First-principles data

* Ga7N2P2As3 in R3m, +0.75% biaxial strain in the (0001) plane: r²SCAN total energy per atom referenced to zero strain 1.266 meV per atom, mean in-plane stress σ_∥ (positive = tensile) 1.422 GPa
* monoclinic BiTe2 in C2/m, No. 12: BEEF-vdW E_f -0.14 eV per atom
* monoclinic Li2TlRhO4 in P2/m, No. 10: HSE06 calculated E_g (direct) 2.476 eV, hole effective mass m_h* harmonically averaged over directions 1.574 m0, G_VRH 37.45 GPa, Hill Young's modulus E_H 100.7 GPa, Poisson's ratio (Voigt–Reuss–Hill average) 0.344, longitudinal acoustic velocity (polycrystalline average) 4.559 km s⁻¹
* AgSb2 in P-3m1: PBEsol V/N 24.5 Å³/atom
* orthorhombic TiCu4Al in Cmmm, No. 65: TM mean density of states in a window of roughly ±0.2 eV centred on E_F 0.303 states/eV per atom
* monoclinic Ag6Zn in C2/m, No. 12: MACE-MPA-0 (machine-learned potential) V/N 17.6 Å³/atom
* rhombohedral GaAl2Ge in R3m, No. 160: r²SCAN V/N 18.8 Å³/atom
* KN3 in P4/mmm, on the lattice of RbN3: HSE06@PBE calculated E_g (direct) 4.835 eV
* CaPdF6 in Fm-3m: r2SCAN+D3(BJ) calculated E_g (direct) 2.590 eV
* hexagonal NaSnN in P63mc, No. 186: PET-MAD-S 1.6+D3(BJ) (machine-learned potential) E_f -0.25 eV per atom
* NbTa2C2 in R-3m: PBEsol+DMFT max. long-lived d moment (PM state) 0.000 μ_B, largest instantaneous d-shell magnetic moment 1.661 μ_B, m*/m_band 1.013
* cubic HfRh3B in Pm-3m, No. 221: MACE-MPA-0 (machine-learned potential) V/N 13.9 Å³/atom